compound	symmetry	case	method	result
hexagonal Na3Al3Ga2N6	P-6	-	revTPSS	density of states within about 0.4 eV of the Fermi level 0.226 states/eV per atom
monoclinic HfSSe	Pm	-	rev-vdW-DF2	calculated band gap 0.32 eV
CuAg3V4O12	Immm	+3% biaxial strain in the (001) plane	CHGNet 0.3.0 (machine-learned potential)	volume 10.9 Å³ per atom
tetragonal BaRhCoSn2	P4/nmm	-	SevenNet-l3i5 (machine-learned potential)	shear modulus (Hill average) 18.77 GPa; Young's modulus (Hill average) 52.24 GPa; elastic constant C11 120.9 GPa; elastic constant C12 52.27 GPa; elastic constant C13 70.87 GPa; elastic constant C33 94.22 GPa